compound & symmetry & system & functional & energy of substitution [eV] \\
\hline
tetragonal Hf3Si2 & P4/mbm, no. 127 & Cu_Hf defect (6-fold site), substituted fraction x = 1/18 & SevenNet-l3i5 (machine-learned potential) & 2.53 \\
monoclinic In2Ga4PAs5 & Cm, no. 8 & Pb_In defect (next to 2 As and 2 P), substituted fraction x = 1/6 & DFT-r2SCAN & 1.61 \\
Bi2MoO6 & P42/mnm & V substituting for Mo, 1 in 4 & DFT-r2SCAN & 0.44 \\
hexagonal ScZrIn & P6_3/mmc, no. 194 & Pb_In defect, substituted fraction x = 1/12 & PET-OMAD-S (machine-learned potential) & -0.14 \\